Formula & Space group & Case & Functional & Remark & Result \\
\hline
isolated Sc⁰–I⁰ atom pair & - & lowest electronic state found, classical scattering by the repulsive part of the potential, by centre-of-mass energy & scalar-relativistic MP2 & not checked against measurements; less sure, as one determinant describes the pair poorly & elastic momentum-transfer cross section Q$_m$ at 3000 eV 0.744 Å² \\
AlN & - & point defect Re$_\text{Al}$, in the growth that favours it most, with chemical potentials relative to the elements of 0 eV for Re and -2.23 eV for Al & r2SCAN with HSE06 band edges & not checked against measurements & ΔE$_f$(q = +2) with the Fermi energy at the VBM -0.79 eV; ΔE$_f$(q = +1) with the Fermi energy at the VBM 1.68 eV; ΔE$_f$(q = 0) with the Fermi energy at the VBM 4.98 eV; ΔE$_f$(q = -1) with the Fermi energy at the VBM 9.42 eV; ΔE$_f$(q = -2) with the Fermi energy at the VBM 14.40 eV; defect formation energy at mid-gap 4.48 eV \\
w-GaN:Dy with Dy at 25% of cation sites & - & stress-free, one quasi-random Ga36Dy12N48 cell & r2SCAN & the same calculation in r2SCAN+rVV10 missed its lab check & in-plane optical dielectric constant (perpendicular to c) 5.94; ε$_{zz}$^∞ (z ∥ c) 6.01 \\
bare Mo(110) & - & reaction MoCl5 → MoCl4* + Cl* at a full inhibitor layer of 1,3-dimethylimidazol-2-ylidene (bound by IMe → C5H7N2* + ½ H2; 2.6 per nm²), less one molecule per cell,, 1.54 nm² cell & optB88-vdW//r2SCAN+rVV10 & not checked against measurements & apparent activation energy relative to the separated reactants -5.11 eV; reaction barrier from the adsorbed state 0.04 eV; final-state energy with products adsorbed, relative to reactants at infinite separation -5.27 eV \\
Nb & Im$\bar{3}$m & free-standing (111) nanofilm (thickness 0.67 nm), 7 atomic layers & PBEsol on rescaled r2SCAN geometries & functionals differ widely on its moments & g(E$_F$), electronic density of states per atom at the Fermi level 1.07 states/(eV atom) \\
Cl substituting for Co at the coincidence interface of Si-terminated CoSi2(111) with Ti(0001) & - & substituting on the most compressed Co site, one solute atom per 0.86 nm², matched at 7:12 surface cells, rotated by 10.9°, Ti strained by -2.2% and -2.2% & r2SCAN & not checked against measurements; an idealized interface, with no sites tried inside the Ti; the partner has distorted; the host has moments that may be an artifact; the interface was relaxed in a higher electronic state; an atom of the other material was displaced; the solute relaxes over 1 Å off that site & solute segregation energy, referenced to a substitutional site in bulk CoSi$_2$ (negative values favour segregation) -2.79 eV \\
InP & F-43m & under a constant hydrostatic tension of 2 GPa, in tension along [100], other stresses relaxed, stress and strain counted from the hydrostatic state & r2SCAN & - & true stress in tension at 30% strain 18.1 GPa; true stress in tension at 32.5% strain 18.5 GPa; true stress in tension at 35% strain 18.7 GPa; true stress in tension at 37.5% strain 18.6 GPa; true stress in tension at 40% strain 18.2 GPa \\
theta-CuAl$_2$ & - & point defect Rh$_\text{Al}$ & PBEsol & not checked against measurements & V$_{rel}$ -5.6 Å^3; formation energy sensitivity to equibiaxial tensile strain in the (001) plane, ∂E$_{form}$/∂ε -31 meV/%; slope of defect formation energy vs. axial tensile strain, uniaxial stress in the [100] direction -10 meV/% \\
organosilicate glass (SiCOH) with CH3/Si = 1/3 (Si$_{30}$C$_{10}$O$_{55}$H$_{30}$ model) & - & one Kr atom & transition-state theory on r2SCAN on r2SCAN+rVV10 geometries & not checked against measurements; the glass is a bond-switching model; uncertain by an order of magnitude or more; a real film may be far more permeable & base-10 logarithm of the dilute-gas permeability P in mol/(m s Pa) at 25 °C, median across 5 cells -29.4; base-10 logarithm of the dilute-gas permeability P in mol/(m s Pa) at 200 °C, median across 5 cells -23.6; base-10 logarithm of the dilute-gas permeability P in mol/(m s Pa) at 400 °C, median across 5 cells -20.7 \\
a-SiO$_2$ with a surface OH coverage of 4.1 per nm² & - & reaction O-H* + MoCl5 → O-MoCl4* + HCl at a full inhibitor layer of butanoic acid (bound by nPrCOOH + OH* → C4H7O2* + H2O; 3.4 per nm²), 1.45 nm² cell & optB88-vdW//r2SCAN+rVV10 & not checked against measurements; an unconfirmed saddle; one patch of a glass that a learned potential made; the slab has a lower form & apparent activation energy relative to the separated reactants 1.34 eV; reaction barrier from the adsorbed state 2.77 eV; ΔE$_{TS}$, inhibited minus uninhibited surface, each at its best site 1.96 eV \\
the reaction CH3CCH* → CH3CC* + H* on Sc/Si-terminated ScSi(010) (axes c < a < b) & - & - & harmonic transition-state theory on rev-vdW-DF2 & this method missed its lab check on barriers & log10 of the forward rate constant in s⁻¹ at 200 °C 6.9; log10 of the forward rate constant in s⁻¹ at 300 °C 8.2; log10 of the forward rate constant in s⁻¹ at 400 °C 9.1; log10 of the reverse reaction rate per site in s⁻¹ at unit coverages and 300 °C 6.1; log10 of the reaction probability per incident gas molecule at 300 °C 0.0 \\
monoclinic ZrO2 & P21/c & interstitial C, in its lowest form at each charge & r2SCAN & not checked against measurements & defect relaxation volume in charge state +2 at E$_F$ = E$_{VBM}$ 4.7 Å^3; relaxation volume in charge state +2 with the Fermi level at the conduction band minimum 5.0 Å^3; strain derivative of the defect formation energy, dE_f/dε, for biaxial tension in the (001) plane, q = +2, E$_F$ at the VBM -108 meV/%; formation energy strain slope, uniaxial tension ∥ [100], q = +2, E$_F$ − E$_{VBM}$ = 0 11 meV/% \\
adsorbate-free Cu (111) facet & - & C atom (in CH3; bonded to 3 H, and to 3 Cu of the surface) of reacted ZnMe2 (split into CH3Zn (on Cu) and CH3 (on Cu)), coverage 1.14 per nm² & RPBE ΔSCF on r2SCAN+rVV10 geometries & its lab check passed, but had no case like this; other products may be lower & C 1s BE (vs. E$_F$, one-point calibration to experiment) 283.70 eV \\
La,Nb-codoped polar orthorhombic HfO$_2$ (Pca2₁) with 3.12% La and 3.12% Nb on the cation sites & - & stress-free, one quasi-random Hf30LaNbO64 cell, uniform polarization reversal through the tetragonal structure & r2SCAN+rVV10 & this method missed its lab check; real films switch at far lower fields & E$_c$,int from the path's maximum slope, forward direction 17.1 MV/cm; backward intrinsic coercive field (maximum-slope estimate from the switching path) 16.4 MV/cm \\
the gas-phase dissociation Rh(NMe2) → Rh + NMe2 & - & - & PBE0-D3(BJ)//ωB97X-D3(BJ) & not checked against measurements; a ground state's spin is unsure; an atom's spin-orbit lowering may be too small & 0 K bond dissociation energy 2.13 eV \\
the reaction H2O* → OH* + H* on Si-terminated tetragonal WSi2(112) & - & - & harmonic transition-state theory on optB88-vdW//rev-vdW-DF2 & the same calculation in rev-vdW-DF2 missed its lab check on barriers & log10 of the forward rate constant in s⁻¹ at 200 °C 9.4; log10 of the forward rate constant in s⁻¹ at 300 °C 9.8; log10 of the forward rate constant in s⁻¹ at 400 °C 10.1; log10 of the reverse reaction rate per site in s⁻¹ at unit coverages and 300 °C -4.3; log10 of the reaction probability per incident gas molecule at 300 °C -2.1 \\
gas-phase dissociation GaMe(O2CH)⁺ → GaMe + O2CH⁺ (rearranged) & - & - & ωB97M-V//ωB97X-D3(BJ) & not checked against measurements & energy change on dissociation at 0 K 3.93 eV \\
a-InGaZnO (In:Ga:Zn = 2:2:1) & - & O atom (bonded to 2 Ga and 1 Zn; 2.91 Å from the defect) at interstitial H (charge +1; as a hydroxyl; nearest metals Ga at 2.3 Å, Ga at 2.5 Å, Zn at 2.6 Å, In at 2.7 Å and Zn at 3.2 Å) & HSE06 on r2SCAN geometries & such values missed their lab check; a learned potential made the glass & C_Q (e²qQ/h) of ¹⁷O 6.11 MHz \\
clean GaAs(110) & - & reaction Zn (adatom) + Ga (top layer) → Zn (top layer) + Ga (adatom) (an adatom's exchange into the top layer), 1.35 nm² cell & r2SCAN+rVV10 & - & Bader net atomic charge on the reacting Zn atom, transition state 0.47 e; Bader net atomic charge on the reacting Ga atom, transition state 0.36 e \\
amorphous form of Ga$_2$O$_3$ & - & O atom (bonded to 4 Ga; 3.92 Å from the defect) at an O vacancy holding one H (charge +1; as H on metal; the missing O was bonded to 4 Ga; nearest metals Ga at 1.8 Å, Ga at 2.1 Å, Ga at 2.2 Å, Ga at 2.3 Å and Ga at 3.4 Å) & HSE06 on r2SCAN geometries & such values missed their lab check; a learned potential made the glass; the sign means little, as η is near 1 & C_Q (e²qQ/h) of ¹⁷O -2.21 MHz \\
zinc-blende SiGe & - & interstitial Ga (Ga$_\text{i}$) diffusion, an ordered alloy, path: the lowest for long-range travel, charge +1 & HSE06 & not checked against measurements & migration barrier E$_m$ 1.45 eV; migration volume (positive if pressure raises the barrier) 3.4 Å^3; slope of migration energy vs. tensile biaxial strain in the (001) plane -23 meV/%; smallest signed change in migration barrier per unit tensile strain over all orientations, uniaxial stress along [110] -63 meV/%; maximum strain derivative of the migration barrier over orientations, uniaxial stress along [110] (tensile strain positive) 40 meV/% \\
ZnTe & F-43m & coherent twin boundary on (111), a rotation twin, under 2% tensile biaxial strain in the plane & PBEsol on r2SCAN geometries & - & potential energy offset for electrons across the fault, cation-face side minus anion-face side -0.005 eV \\
Si(001)-(2×1) slab with the remaining surface sites passivated by hydrogen & - & band of the Si-H stretch of SiH2 bonded to Cl and Ge (2 modes per cell) at the reacting site after the step SiH2Cl2(g) → SiH2Cl* + Cl* (at neighbouring atoms of two dimers in one row (bare Ge and bare Ge)), 2.4 nm² cell & PBEsol & not checked against measurements; the product may have lower forms; rough, from few k-points & per-cell infrared absorption intensity summed over x and y in the surface plane 160 km/mol \\
isolated H⁰–Sb⁰ atom pair & - & lowest electronic state found, relative to the separate atoms & scalar-relativistic LDA & not checked against measurements & pair potential V(r) at r = 0.05 Å 9520.4 eV; pair potential V(r) at r = 0.07 Å 5942.5 eV; pair potential V(r) at r = 0.1 Å 3450.5 eV; pair potential V(r) at r = 0.125 Å 2385.5 eV; pair potential V(r) at r = 0.15 Å 1739.7 eV; pair potential V(r) at r = 0.2 Å 1036.8 eV \\
Si$_2$CN$_4$ & Aea2 & point defect O$_\text{N}$, on the 8b site with 1 C neighbours at a mean 1.21 Å & HSE06 & a further charge may be stable; this method missed its lab check & most positive thermodynamically stable charge state 1 e; lowest stable defect charge state -1 e \\
interstitial Cl in amorphous Ga-Zn-O with an Ga/Zn atomic ratio of 2/1 & - & at a site where it rests at charge -1 as a chloride ion, with Cl bonded to Zn at 2.32 Å, Zn at 2.73 Å, Fermi level at the conduction band minimum, against ½Cl2 & HSE06 & a learned potential made the glass; not checked against measurements; one site in one model & formation energy at charge -1 -1.50 eV \\
gas-phase dissociative electron attachment e⁻ + i-C3F7OCH3 → i-C3F7 + OCH3⁻ & - & parent molecule: heptafluoroisopropyl methyl ether & PBE0-D3(BJ)//ωB97X-D3(BJ) & not checked against measurements & minimum energy thermochemically required for the reaction at 0 K 2.25 eV \\
Ta(NH$_3$)Cl* → TaCl* + NH$_3$* on the N-terminated ε-TaN(10$\bar{1}$1) surface & - & - & optB88-vdW//rev-vdW-DF2 & the same calculation in rev-vdW-DF2 missed its lab check & E$_{TS}$ − E$_{IS}$, with the adsorbed reactant as initial state 0.52 eV \\
3C-SiC & F$\bar{4}$3m & point defect Ba$_\text{Si}$, charge +2, 4 unpaired electrons, no free-carrier scattering & HSE06 (partly with r2SCAN force constants) + T-matrix and Boltzmann transport & the same calculation in r2SCAN missed its lab check on dopants that give free carriers; the defect's scattering is probably a little low; leaves out scattering by the defect's spin or reorientation; may not be converged in the phonon mesh & k$_L$ (300 K, defect conc. 1e17 cm⁻³) 537 W m⁻¹ K⁻¹; κ$_{ph}$ (T = 300 K, n$_{def}$ = 1 × 10¹⁸ cm⁻³) 513 W m⁻¹ K⁻¹; phonon thermal conductivity at 300 K and a defect density of 1 × 10¹⁹ cm⁻³ 401 W m⁻¹ K⁻¹; 300 K lattice thermal conductivity at a defect density of 1E20 cm-3 174 W m⁻¹ K⁻¹ \\
bare CoSi$_2$(111) slab whose topmost trilayer is Si–Co–Si & - & S atom (in OS; bonded to O, and to Co and Si of the surface) of reacted SOCl2 (split into OS (on Co and Si) and 2 × Cl (on Co and Si)), coverage 0.91 per nm² & RPBE ΔSCF on r2SCAN+rVV10 geometries & not checked against measurements; other products may be lower & S 2p3/2 core-level shift relative to S bonded to O and 2 Cl in gas-phase SOCl$_2$, with the work function of the adsorbate-free surface added -6.02 eV \\
tetragonal (P42/nmc) HfO$_2$ co-doped with 12.5 at.% La and 6.25 at.% W (cation basis) & - & stress-free, one quasi-random Hf26La4W2O64 cell & r2SCAN & the same calculation in r2SCAN+rVV10 missed its lab check; the tetragonal cell is distorted, and is tetragonal only on average & E − E_Pca2_1 -19.5 meV per formula unit \\
a-InGaZnO (In:Ga:Zn = 1:1:4) & - & Zn atom (neighbours O at 1.95, 1.96 and 2.00 Å; H at 1.58 Å; nearest metal Zn at 2.81 Å; 1.58 Å from the defect) at an O vacancy holding one H (charge -1; as H on metal; the missing O was bonded to 4 Zn; nearest metals Zn at 1.5 Å, Zn at 1.7 Å, In at 2.1 Å, Zn at 2.7 Å and Zn at 3.3 Å) & r2SCAN & such values missed their lab check; a learned potential made the glass; it may ionize in a larger cell; metals trap two of the electrons, and in HSE06 such forms are almost never as stable as charge +1; the sign means little, as η is near 1 & C_Q(⁶⁷Zn) 14.2 MHz; electric field gradient asymmetry parameter 0.98 \\